DFT results

1. Ta (space group Im-3m, No. 229), N bound to a monovacancy: r2SCAN (remark: not checked against measurements) log10 of the vacancies per host atom needed to trap half of the N (100 °C) -5.2, log10 of the vacancies per host atom needed to trap half of the N (400 °C) -3.3, log10 of the vacancies per host atom needed to trap half of the N (800 °C) -2.4
2. Ag (space group Fm-3m, No. 225), N bound to a monovacancy: PBEsol on rescaled r2SCAN geometries (remark: not checked against measurements; a site further from the vacancy may bind it more) log10 of the vacancies per host atom needed to trap half of the N (100 °C) -2.9, log10 of the vacancies per host atom needed to trap half of the N (400 °C) -2.0, log10 of the vacancies per host atom needed to trap half of the N (800 °C) -1.6